We ran HSE06 ΔSCF on r²SCAN geometries on a defect pair of a substitutional titanium impurity at the zirconium site and a substitutional yttrium impurity at the zirconium site in monoclinic zirconium dioxide (P21/c) (charge -1, atom: O with 1 Ti at 1.82 Å, 1 Zr at 2.18 Å and 1 Y at 2.26 Å, 1.8 Å from the defect) (remark: such values missed their lab check) and found that its core-level O 1s binding-energy shift (relative to the same site in the perfect crystal) is -0.11 eV and its core-level O 1s binding-energy shift (relative to the mean over O's sites in the perfect crystal) is -0.36 eV.